Within PBEsol ΔSCF on r2SCAN+rVV10 geometries, a C atom (in C5H2F6O2; bonded to H and 2 C) of reacted hexafluoroacetylacetone (enol) (turned into C6H5F6O2 (with CH3 from the slab, on Si)) on amorphous SiO2 with 4.1 Si-CH3 groups/nm² (surface coverage 0.69 nm⁻²) (remark: its lab check passed, but had no case like this; one small patch, and a learned potential made the glass; other products may be lower) is found to have a BE(C 1s) relative to E_vac of the surface prior to adsorption (single-line experimental calibration) of 289.88 eV.

A C atom (in C4H10Al; bonded to 2 H, C and Al; C-C 1.53 Å, C-Al 2.01 Å) of the adsorbed product of the step O-H* + AlEt3 → O-AlEt2* + C2H6 on hydroxylated monoclinic HfO2(-111) surface (2.3 terminal OH/nm², 2.3 bridging OH/nm²) (surface coverage 0.76 nm⁻²) was studied in HSE06 ΔSCF on r2SCAN+rVV10 geometries (remark: its lab check passed, but had no case like this; the product may have lower forms), where its BE(C 1s) relative to E_vac of the surface prior to adsorption (single-line experimental calibration) equals 288.64 eV.

A C atom (in C6H12; bonded to 2 H and 2 C; one of 2 alike) of reacted 3-hexyne (turned into C6H11 (with H from the slab, on H and Ru)) on Ru(0001) with 1 ML of H in fcc sites (surface coverage 0.99 nm⁻²) was studied in PBEsol ΔSCF on r2SCAN+rVV10 geometries (remark: its lab check passed, but had no case like this; other products may be lower), where its C 1s core-electron binding energy (CEBE) from E_F on a scale anchored to one measured line equals 284.24 eV.

Within RPBE ΔSCF on r2SCAN+rVV10 geometries, a C atom (in CH3; bonded to 3 H, and to 3 Mo of the surface) of reacted HfCp2Me2 (split into C11H13Hf (on Mo) and CH3 (on Mo)) on clean Mo(110) (surface coverage 0.89 nm⁻²) (remark: its lab check passed, but had no case like this; other products may be lower) is found to have a C 1s core-electron binding energy (CEBE) from E_F on a scale anchored to one measured line of 284.34 eV.

A C atom (bonded to 3 H and C) of intact adsorbed (1,3-cyclohexadiene)(methylcyclopentadienyl)iridium on 0.25 ML O(fcc)/Ir(111)-(2×2) (surface coverage 0.98 nm⁻²) was studied in r2SCAN ΔSCF on r2SCAN+rVV10 geometries (remark: its lab check passed, but had no case like this; the hole is probably overscreened in this small cell), where its C 1s core-electron binding energy (CEBE) from E_F on a scale anchored to one measured line equals 286.04 eV.

A C atom (in C6H15O3Si; bonded to H, O and C, and to Si of the surface) of reacted Si(OEt)4 (split into C6H15O3Si (on Si) and C2H5O (on Si)) on clean Si(100)-p(2×2) surface with asymmetric dimers (surface coverage 0.85 nm⁻²) was studied in PBEsol ΔSCF on r2SCAN+rVV10 geometries (remark: its lab check passed, but had no case like this; other products may be lower), where its BE(C 1s) relative to E_vac of the surface prior to adsorption (single-line experimental calibration) equals 291.17 eV.

Within PBEsol ΔSCF on r2SCAN+rVV10 geometries, a C atom (bonded to H, O and 2 C) of intact adsorbed AlMe2(OiPr) on clean TiN(100) (surface coverage 0.86 nm⁻²) (remark: its lab check passed, but had no case like this; the hole is probably overscreened in this small cell) is found to have a C 1s core-electron binding energy (CEBE) from E_F on a scale anchored to one measured line of 287.69 eV.

A C atom (in C3H8HfN; bonded to 3 H and C) of the adsorbed product of the step O-H* + (O)2Hf(NEtMe)2* → (O)3Hf(NEtMe)* + HNEtMe (earlier: Hf(NEtMe)4 binds at O-H and loses NEtMe as HNEtMe, then the grafted group loses NEtMe as HNEtMe to another O-H) on hydroxylated α-Al2O3(0001), with 15.3 bridging OH per nm² (coverage 0.73 per nm²) was studied in PBEsol ΔSCF on r2SCAN+rVV10 geometries (remark: its lab check passed, but had no case like this; the product may have lower forms), where its BE(C 1s) relative to E_vac of the surface prior to adsorption (single-line experimental calibration) equals 289.06 eV.

A C atom (bonded to H and 2 C, and to Si of the surface; C-C 1.55 to 1.57 Å, C-surface Si 1.84 Å) of intact adsorbed aniline on beta-Si3N4 (0001) (clean surface) (surface coverage 0.67 nm⁻²) was studied in r2SCAN ΔSCF on r2SCAN+rVV10 geometries (remark: its lab check passed, but had no case like this; the surface is metastable, as it has a lower form), where its BE(C 1s) relative to E_vac of the surface prior to adsorption (single-line experimental calibration) equals 290.01 eV.